## monoclinic Pd₅IrTe₄ (palladium iridium telluride) (C2, #5)
r2SCAN results
density: 9.67 g/cc
E_coh: 3.97 eV/atom
N(EF): 0.367 per eV per atom

## monoclinic Lu-Ru-Sn compound Lu₂Ru₂Sn (C2/c, #15), (11-1) surface
r2SCAN results
remark: on (11−1), next to Lu and Ru
activation barrier Ea for N₂(ads) dissociation calculated with the r2SCAN functional: 0.96 eV
E_ads(dissociated N₂, adjacent fragments, r2SCAN): -1.49 eV

## rhombohedral Sr₄MgTe₅ (strontium magnesium telluride) (R-3m, #166)
r2SCAN+rVV10 results
atomic volume: 34.7 Å3/atom

## hexagonal Hf-In compound Hf₂In (P6₃/mmc, #194), (10-10) surface
r2SCAN results
surface energy: 1.55 J/m²